Simulation summary

Calculations on BiLiCa [I4/mmm] with PET-OMAD-S (machine-learned potential) yield an elastic constant C44 of 12.87 GPa, a Poisson's ratio (Hill average) of 0.258, a longitudinal speed of sound in a polycrystal of 3.232 km/s, a transverse speed of sound in a polycrystal of 1.847 km/s and an elastic Debye temperature of 204.2 K.
Calculations on Ti3WRu4 [P4/mmm] with PET-OMat-S (machine-learned potential) yield an elastic constant C44 of 105.7 GPa, a Poisson's ratio (Hill average) of 0.298, a longitudinal speed of sound in a polycrystal of 5.981 km/s, a transverse speed of sound in a polycrystal of 3.207 km/s and an elastic Debye temperature of 435.3 K.
With PET-MAD-S 1.6 (machine-learned potential), we obtain for TiZr2Mg [P4/mmm] an elastic constant C44 of 44.21 GPa, a Poisson's ratio (Hill average) of 0.335, a longitudinal speed of sound in a polycrystal of 4.552 km/s, a transverse speed of sound in a polycrystal of 2.266 km/s and an elastic Debye temperature of 271.5 K.
With PET-OMat-S (machine-learned potential), we obtain for BiCa4Se2I [I4/mmm] an elastic constant C44 of 17.49 GPa, a Poisson's ratio (Hill average) of 0.237, a longitudinal speed of sound in a polycrystal of 3.895 km/s, a transverse speed of sound in a polycrystal of 2.286 km/s and an elastic Debye temperature of 240.9 K.
With PET-OMAD-S+D3(BJ) (machine-learned potential), we obtain for ZnCdMg2S4 [I-42m] an elastic constant C44 of 27.09 GPa, a Poisson's ratio (Hill average) of 0.368, a longitudinal speed of sound in a polycrystal of 5.160 km/s, a transverse speed of sound in a polycrystal of 2.356 km/s and an elastic Debye temperature of 284.2 K.
Calculations on Sn2GaCd [P4/mmm] with DFT-PBEsol yield an elastic constant C44 of 7.18 GPa, a Drude plasma energy (mean over directions) of 9.806 eV, a Drude plasma energy (in the basal plane) of 10.43 eV, a Drude plasma energy (along c) of 8.425 eV, a resistivity times mean free path, ρλ (mean over directions) of 7.316 10⁻¹⁶ Ω m² and a resistivity times mean free path, ρλ (in the basal plane) of 6.453 10⁻¹⁶ Ω m².
With PET-MAD-S 1.6 (machine-learned potential), we obtain for ZnAu4Mg3 [P4/mmm] an elastic constant C44 of 48.96 GPa, a Poisson's ratio (Hill average) of 0.352, a longitudinal speed of sound in a polycrystal of 3.212 km/s, a transverse speed of sound in a polycrystal of 1.535 km/s and an elastic Debye temperature of 199.4 K.
With PET-OMat-S (machine-learned potential), we obtain for MoRu4Al3 [P4/mmm] an elastic constant C44 of 101.1 GPa, a Poisson's ratio (Hill average) of 0.293, a longitudinal speed of sound in a polycrystal of 6.499 km/s, a transverse speed of sound in a polycrystal of 3.518 km/s and an elastic Debye temperature of 486.3 K.
With PET-OMat-S (machine-learned potential), we obtain for Ti2TaIn [P4/mmm] an elastic constant C44 of 86.56 GPa, a Poisson's ratio (Hill average) of 0.301, a longitudinal speed of sound in a polycrystal of 4.536 km/s, a transverse speed of sound in a polycrystal of 2.421 km/s and an elastic Debye temperature of 304.2 K.
Calculations on GaLi2BSe4 [I-4] with MACE-MPA-0 (machine-learned potential) yield an elastic constant C44 of 30.38 GPa, a Poisson's ratio (Hill average) of 0.295, a longitudinal speed of sound in a polycrystal of 4.019 km/s, a transverse speed of sound in a polycrystal of 2.168 km/s and an elastic Debye temperature of 260.0 K.
With MACE-MPA-0 (machine-learned potential), we obtain for NiFeHfSi2 [I-4m2] an elastic constant C44 of 84.32 GPa, a Poisson's ratio (Hill average) of 0.304, a longitudinal speed of sound in a polycrystal of 5.712 km/s, a transverse speed of sound in a polycrystal of 3.028 km/s and an elastic Debye temperature of 421.5 K.
With PET-OMAD-S (machine-learned potential), we obtain for Ti2Pt2SnSi [P-4m2] an elastic constant C44 of 76.39 GPa, a Poisson's ratio (Hill average) of 0.318, a longitudinal speed of sound in a polycrystal of 4.996 km/s, a transverse speed of sound in a polycrystal of 2.579 km/s and an elastic Debye temperature of 328.1 K.
Calculations on CaRuAs [P-6m2] with SevenNet-l3i5 (machine-learned potential) yield an elastic constant C44 of 11.57 GPa, a Poisson's ratio (Hill average) of 0.406, a longitudinal speed of sound in a polycrystal of 3.925 km/s, a transverse speed of sound in a polycrystal of 1.564 km/s and an elastic Debye temperature of 190.1 K.
With DFT-PBEsol, we obtain for LiScPtSi [F-43m] an elastic constant C44 of 97.57 GPa, a Poisson's ratio (Hill average) of 0.279, a longitudinal speed of sound in a polycrystal of 5.370 km/s, a transverse speed of sound in a polycrystal of 2.973 km/s and an elastic Debye temperature of 404.9 K.
Calculations on Pt2AgS3 [P-3m1] with DFT-PBEsol yield an elastic constant C44 of 16.69 GPa, a highest zone-centre vibration of the computed cell of 358.6 cm⁻¹, a Poisson's ratio (Hill average) of 0.351, a longitudinal speed of sound in a polycrystal of 3.460 km/s, a transverse speed of sound in a polycrystal of 1.658 km/s and an elastic Debye temperature of 211.9 K.
Calculations on Zr2Nb2VN5 [P3m1] with PET-OMAD-S (machine-learned potential) yield an elastic constant C44 of 139.9 GPa, a Poisson's ratio (Hill average) of 0.250, a longitudinal speed of sound in a polycrystal of 8.056 km/s, a transverse speed of sound in a polycrystal of 4.654 km/s and an elastic Debye temperature of 697.3 K.
Calculations on HgZn5S5Se [P3m1] with Stillinger-Weber (force field) yield an elastic constant C44 of 25.62 GPa, a Poisson's ratio (Hill average) of 0.348, a longitudinal speed of sound in a polycrystal of 4.889 km/s, a transverse speed of sound in a polycrystal of 2.362 km/s and an elastic Debye temperature of 285.7 K.
With GFN1-xTB (tight binding), we obtain for Al4GaP5 [I-4m2] an elastic constant C44 of 48.45 GPa, a Poisson's ratio (Hill average) of 0.265, a Vickers hardness (empirical estimate) of 5.649 GPa, a longitudinal speed of sound in a polycrystal of 6.766 km/s, a transverse speed of sound in a polycrystal of 3.829 km/s and an elastic Debye temperature of 454.9 K.
Calculations on NiIrZrMg [F-43m] with DFT-PBEsol yield an elastic constant C44 of 80.61 GPa, a Poisson's ratio (Hill average) of 0.373, a longitudinal speed of sound in a polycrystal of 4.744 km/s, a transverse speed of sound in a polycrystal of 2.136 km/s and an elastic Debye temperature of 287.4 K.
Calculations on RhZn2Al6 [P-62m] with HISS yield an elastic constant C44 of 17.00 GPa, a Poisson's ratio (Hill average) of 0.321, a longitudinal speed of sound in a polycrystal of 5.639 km/s, a transverse speed of sound in a polycrystal of 2.894 km/s and an elastic Debye temperature of 388.4 K.
Calculations on Zn2SeTe [P3m1] with PET-MAD-S 1.6 (machine-learned potential) yield an elastic constant C44 of 22.64 GPa, a Poisson's ratio (Hill average) of 0.286, a longitudinal speed of sound in a polycrystal of 4.021 km/s, a transverse speed of sound in a polycrystal of 2.202 km/s and an elastic Debye temperature of 248.0 K.
Calculations on Mg4S2SeTe [R3m] with PET-MAD-S 1.6 (machine-learned potential) yield an elastic constant C44 of 16.60 GPa, a Poisson's ratio (Hill average) of 0.326, a longitudinal speed of sound in a polycrystal of 5.005 km/s, a transverse speed of sound in a polycrystal of 2.542 km/s and an elastic Debye temperature of 286.1 K.
Calculations on LiCaAs [P-6m2] with PET-OMat-S (machine-learned potential) yield an elastic constant C44 of 15.73 GPa, a Poisson's ratio (Hill average) of 0.239, a longitudinal speed of sound in a polycrystal of 4.975 km/s, a transverse speed of sound in a polycrystal of 2.915 km/s and an elastic Debye temperature of 344.9 K.
With PET-MAD-S 1.6 (machine-learned potential), we obtain for Al5Cu [I4/mcm] an elastic constant C44 of 37.06 GPa, a Poisson's ratio (Hill average) of 0.317, a longitudinal speed of sound in a polycrystal of 6.464 km/s, a transverse speed of sound in a polycrystal of 3.349 km/s and an elastic Debye temperature of 443.4 K.